Computed values

[PET-MAD-S 1.6 (machine-learned potential)] Pb3Sn2S3TeSe [Cm]: shear modulus (VRH average) = 16.43 GPa, Young's modulus E in the Hill approximation = 42.17 GPa, frequency of the highest optical mode at Γ in the computed cell = 237.7 1/cm, mixing energy relative to Pb3Sn2S3Se2 and Pb3Sn2S3Te2 in the R3m structure = 4.894 meV atom⁻¹, polycrystalline Poisson's ratio ν (Hill average) = 0.283, longitudinal wave velocity of the polycrystalline aggregate = 2.820 km s⁻¹
[SevenNet-l3i5 (machine-learned potential)] LaCe3Co2Ni2N2 [Fmmm]: shear modulus (VRH average) = 30.14 GPa, Young's modulus E in the Hill approximation = 82.67 GPa, frequency of the highest optical mode at Γ in the computed cell = 609.6 1/cm, mixing energy relative to La2CoNiN and Ce2CoNiN in the P4/mmm structure = 8.542 meV atom⁻¹, polycrystalline Poisson's ratio ν (Hill average) = 0.372, longitudinal wave velocity of the polycrystalline aggregate = 4.384 km s⁻¹
[MACE-MPA-0 (machine-learned potential)] RuRhCoAl3 [P3m1]: shear modulus (VRH average) = 117.0 GPa, Young's modulus E in the Hill approximation = 293.3 GPa, elastic constant C11 = 359.8 GPa, elastic constant C12 = 119.5 GPa, elastic constant C13 = 112.4 GPa, elastic constant C33 = 372.4 GPa
[PET-OMat-S+D3(BJ) (machine-learned potential)] Al2AsSb [P3m1]: shear modulus (VRH average) = 31.23 GPa, Young's modulus E in the Hill approximation = 80.15 GPa, elastic constant C11 = 105.2 GPa, elastic constant C12 = 43.50 GPa, elastic constant C13 = 32.80 GPa, elastic constant C33 = 126.1 GPa
[PET-OMAD-S+D3(BJ) (machine-learned potential)] Ge3C5 [Cm]: shear modulus (VRH average) = 151.8 GPa, Young's modulus E in the Hill approximation = 366.1 GPa, frequency of the highest optical mode at Γ in the computed cell = 896.1 1/cm, polycrystalline Poisson's ratio ν (Hill average) = 0.206, Vickers hardness (empirical model) = 22.92 GPa, longitudinal wave velocity of the polycrystalline aggregate = 8.478 km s⁻¹
[PET-OMat-S (machine-learned potential)] Ta4Pt5Zn [P4/mmm]: shear modulus (VRH average) = 105.6 GPa, Young's modulus E in the Hill approximation = 272.5 GPa, elastic constant C11 = 418.1 GPa, elastic constant C12 = 92.02 GPa, elastic constant C13 = 141.2 GPa, elastic constant C33 = 361.5 GPa
[PET-OMat-S (machine-learned potential)] Zr2TiNi4Si4 [Imm2]: shear modulus (VRH average) = 99.31 GPa, Young's modulus E in the Hill approximation = 248.2 GPa, frequency of the highest optical mode at Γ in the computed cell = 415.2 1/cm, mixing energy relative to Ti3Ni4Si4 and Zr3Ni4Si4 in the Immm structure = -5.375 meV atom⁻¹, polycrystalline Poisson's ratio ν (Hill average) = 0.250, longitudinal wave velocity of the polycrystalline aggregate = 6.887 km s⁻¹
[r²SCAN] CuGa2PS2 [I-4m2]: shear modulus (VRH average) = 43.75 GPa, Young's modulus E in the Hill approximation = 112.2 GPa, elastic constant C11 = 158.2 GPa, elastic constant C12 = 35.22 GPa, elastic constant C13 = 66.11 GPa, elastic constant C33 = 121.7 GPa
[r2SCAN+rVV10] CrAsS4 [C2/m]: shear modulus (VRH average) = 21.13 GPa, Young's modulus E in the Hill approximation = 52.20 GPa, maximum site-projected spin moment = 2.821 Bohr magnetons, polycrystalline Poisson's ratio ν (Hill average) = 0.235
[PET-MAD-S 1.6 (machine-learned potential)] Pd7InSb2 [I4/mmm]: shear modulus (VRH average) = 36.65 GPa, Young's modulus E in the Hill approximation = 100.2 GPa, elastic constant C11 = 152.6 GPa, elastic constant C12 = 107.0 GPa, elastic constant C13 = 115.9 GPa, elastic constant C33 = 154.1 GPa
[GGA-PBEsol] barium indate [P4/mmm]: shear modulus (VRH average) = 28.60 GPa, Young's modulus E in the Hill approximation = 78.63 GPa, elastic constant C11 = 160.1 GPa, elastic constant C12 = 151.6 GPa
[Stillinger-Weber (force field)] Cd2Zn2S3Te [R3m]: shear modulus (VRH average) = 32.99 GPa, Young's modulus E in the Hill approximation = 87.57 GPa, elastic constant C11 = 146.3 GPa, elastic constant C12 = 66.27 GPa, elastic constant C13 = 55.36 GPa, elastic constant C33 = 119.7 GPa
[MACE-MPA-0 (machine-learned potential)] BaSr3Ir2O9 [P-3m1]: shear modulus (VRH average) = 42.04 GPa, Young's modulus E in the Hill approximation = 107.3 GPa, elastic constant C11 = 127.0 GPa, elastic constant C12 = 51.70 GPa, elastic constant C13 = 56.24 GPa, elastic constant C33 = 136.5 GPa
[r²SCAN] Pb4Cd2Te5Se [C2/m]: shear modulus (VRH average) = 21.58 GPa, Young's modulus E in the Hill approximation = 55.81 GPa, polycrystalline Poisson's ratio ν (Hill average) = 0.293, longitudinal wave velocity of the polycrystalline aggregate = 3.094 km s⁻¹, transverse sound velocity vt of the polycrystalline aggregate = 1.675 km s⁻¹, Debye temperature from elastic constants = 175.6 K
[GGA-PBEsol] Ti3Fe5RuSiGe2 [Cm]: shear modulus (VRH average) = 138.9 GPa, Young's modulus E in the Hill approximation = 349.7 GPa, frequency of the highest optical mode at Γ in the computed cell = 380.2 1/cm, mixing energy relative to Ti3Fe5RuSi3 and Ti3Fe5RuGe3 in the Imm2 structure = 1.576 meV atom⁻¹, polycrystalline Poisson's ratio ν (Hill average) = 0.258, longitudinal wave velocity of the polycrystalline aggregate = 7.236 km s⁻¹
[EAM (force field)] ZrPdAg [P63/mmc]: shear modulus (VRH average) = 21.93 GPa, Young's modulus E in the Hill approximation = 62.60 GPa, elastic constant C11 = 195.3 GPa, elastic constant C12 = 153.3 GPa, elastic constant C13 = 85.28 GPa, elastic constant C33 = 256.2 GPa
[MACE-MPA-0 (machine-learned potential)] Sc2NiIn [P4/mmm]: shear modulus (VRH average) = 39.78 GPa, Young's modulus E in the Hill approximation = 102.3 GPa, elastic constant C11 = 130.1 GPa, elastic constant C12 = 44.14 GPa, elastic constant C13 = 65.38 GPa, elastic constant C33 = 108.5 GPa
[PET-OMAD-S (machine-learned potential)] Hf3Zr2CN4 [I4/mmm]: shear modulus (VRH average) = 151.6 GPa, Young's modulus E in the Hill approximation = 378.7 GPa, elastic constant C11 = 443.8 GPa, elastic constant C12 = 209.1 GPa, elastic constant C13 = 101.9 GPa, elastic constant C33 = 546.9 GPa
[GGA-PBEsol] Fe4Si5Ge3 [C2]: shear modulus (VRH average) = 67.54 GPa, Young's modulus E in the Hill approximation = 175.1 GPa, frequency of the highest optical mode at Γ in the computed cell = 486.3 1/cm, mixing energy relative to FeGe2 and FeSi2 in the P42/mnm structure = 15.09 meV atom⁻¹, polycrystalline Poisson's ratio ν (Hill average) = 0.296, longitudinal wave velocity of the polycrystalline aggregate = 6.605 km s⁻¹
[PET-MAD-S 1.6 (machine-learned potential)] Ag4Si2SeSTe4 [Cm]: shear modulus (VRH average) = 11.57 GPa, Young's modulus E in the Hill approximation = 31.77 GPa, frequency of the highest optical mode at Γ in the computed cell = 397.9 1/cm, mixing energy relative to Ag2SiSeTe2 and Ag2SiSTe2 in the Cmc21 structure = 0.869 meV atom⁻¹, polycrystalline Poisson's ratio ν (Hill average) = 0.373, longitudinal wave velocity of the polycrystalline aggregate = 3.200 km s⁻¹
[MACE-MPA-0 (machine-learned potential)] Fe2Pt2Cu3Ni3 [Pm]: shear modulus (VRH average) = 70.88 GPa, Young's modulus E in the Hill approximation = 186.9 GPa, frequency of the highest optical mode at Γ in the computed cell = 256.0 1/cm, mixing energy relative to FePtNi3 and FePtCu3 in the R3m structure = 6.265 meV atom⁻¹, polycrystalline Poisson's ratio ν (Hill average) = 0.318, longitudinal wave velocity of the polycrystalline aggregate = 4.850 km s⁻¹
[PET-OMat-S (machine-learned potential)] CaYS2 [P4/mmm]: shear modulus (VRH average) = 47.58 GPa, Young's modulus E in the Hill approximation = 117.8 GPa, elastic constant C11 = 131.3 GPa, elastic constant C12 = 70.90 GPa, elastic constant C13 = 22.77 GPa, elastic constant C33 = 178.8 GPa
[MACE-MPA-0 (machine-learned potential)] Ti3V3Pt2 [R32]: shear modulus (VRH average) = 70.93 GPa, Young's modulus E in the Hill approximation = 185.5 GPa, frequency of the highest optical mode at Γ in the computed cell = 257.3 1/cm, mixing energy relative to Ti3Pt and V3Pt in the Pm-3n structure = 14.84 meV atom⁻¹, polycrystalline Poisson's ratio ν (Hill average) = 0.308, longitudinal wave velocity of the polycrystalline aggregate = 5.188 km s⁻¹
[PET-OMat-S (machine-learned potential)] Hf2CuIn [I4/mmm]: shear modulus (VRH average) = 47.90 GPa, Young's modulus E in the Hill approximation = 125.0 GPa, elastic constant C11 = 157.6 GPa, elastic constant C12 = 70.83 GPa, elastic constant C13 = 90.43 GPa, elastic constant C33 = 141.8 GPa
[Stillinger-Weber (force field)] CdHg4SeS3Te [C222]: shear modulus (VRH average) = 21.57 GPa, Young's modulus E in the Hill approximation = 57.47 GPa, frequency of the highest optical mode at Γ in the computed cell = 352.4 1/cm, mixing energy relative to CdHg4Se4Te and CdHg4S4Te in the I-4m2 structure = 0.103 meV atom⁻¹, polycrystalline Poisson's ratio ν (Hill average) = 0.332, longitudinal wave velocity of the polycrystalline aggregate = 3.394 km s⁻¹
[MACE-MPA-0 (machine-learned potential)] ZnHg3S4 [P63mc]: shear modulus (VRH average) = 17.25 GPa, Young's modulus E in the Hill approximation = 46.55 GPa, elastic constant C11 = 74.34 GPa, elastic constant C12 = 43.41 GPa, elastic constant C13 = 33.81 GPa, elastic constant C33 = 93.31 GPa
[GGA-PBEsol] RbAuS2 [P4/mbm]: shear modulus (VRH average) = 13.18 GPa, Young's modulus E in the Hill approximation = 33.89 GPa, elastic constant C11 = 35.17 GPa, elastic constant C12 = 14.25 GPa, elastic constant C13 = 12.94 GPa
[MACE-MPA-0 (machine-learned potential)] Al2Ga2Se3S2 [Cm]: shear modulus (VRH average) = 16.25 GPa, Young's modulus E in the Hill approximation = 43.42 GPa, frequency of the highest optical mode at Γ in the computed cell = 315.4 1/cm, mixing energy relative to Al4Se3S2 and Ga4Se3S2 in the C2/m structure = -32.56 meV atom⁻¹, polycrystalline Poisson's ratio ν (Hill average) = 0.336, longitudinal wave velocity of the polycrystalline aggregate = 3.932 km s⁻¹
[PET-OMat-S (machine-learned potential)] TiNbSi [Ima2]: shear modulus (VRH average) = 89.00 GPa, Young's modulus E in the Hill approximation = 225.3 GPa, frequency of the highest optical mode at Γ in the computed cell = 419.3 1/cm, mixing energy relative to Ti2Si and Nb2Si in the I4/mcm structure = -3.003 meV atom⁻¹, polycrystalline Poisson's ratio ν (Hill average) = 0.266, longitudinal wave velocity of the polycrystalline aggregate = 6.920 km s⁻¹
[SevenNet-l3i5 (machine-learned potential)] FeGa2Al6 [P-62m]: shear modulus (VRH average) = 11.68 GPa, Young's modulus E in the Hill approximation = 33.23 GPa, elastic constant C11 = 112.4 GPa, elastic constant C12 = 77.38 GPa, elastic constant C13 = 68.78 GPa, elastic constant C33 = 64.86 GPa
[GGA-PBEsol] LaY3Ni4O10 [Pm]: shear modulus (VRH average) = 65.91 GPa, Young's modulus E in the Hill approximation = 174.3 GPa, frequency of the highest optical mode at Γ in the computed cell = 622.8 1/cm, mixing energy relative to La2Ni2O5 and Y2Ni2O5 in the P42/m structure = 8.256 meV atom⁻¹, polycrystalline Poisson's ratio ν (Hill average) = 0.322, longitudinal wave velocity of the polycrystalline aggregate = 6.279 km s⁻¹
[PET-OMat-S (machine-learned potential)] In3GaTe3Se [Cm]: shear modulus (VRH average) = 10.68 GPa, Young's modulus E in the Hill approximation = 26.86 GPa, polycrystalline Poisson's ratio ν (Hill average) = 0.258